PtAl2 [Fm-3m], phosphorus interstitial (P_i), P takes a site of Pt and pushes that atom out, under 1 bar each of PH3 and H2, if no compound forms
functional: PBEsol on rescaled r²SCAN geometries
remark: not checked against measurements; the lowest interstitial has a host atom off its site, which may take a high barrier to reach; in the undisturbed crystal it would dissolve less, bind to vacancies much more strongly and perhaps move faster; beyond the dilute limit, so only a formal value
log10 of the solubility in P atoms per host atom (100 °C): 5.4
log10 of the solubility in P atoms per host atom (400 °C): 3.7
log10 of the solubility in P atoms per host atom (800 °C): 3.0

RuO2 [P42/mnm], phosphorus interstitial (P_i), under 1 bar of P2, if no compound forms
functional: RPBE on rescaled r²SCAN geometries
remark: not checked against measurements; run without spin, though r2SCAN would give the crystal moments
log10 of the solubility in P atoms per host atom (400 °C): -2.2
log10 of the solubility in P atoms per host atom (800 °C): -3.3

Pt [Fm-3m], phosphorus interstitial (P_i), under 1 bar each of PH3 and H2, if no compound forms
functional: r²SCAN+rVV10 on rescaled r²SCAN geometries
remark: not checked against measurements; run without spin, though r2SCAN would give the crystal moments
log10 of the solubility in P atoms per host atom (100 °C): -5.2
log10 of the solubility in P atoms per host atom (400 °C): -2.7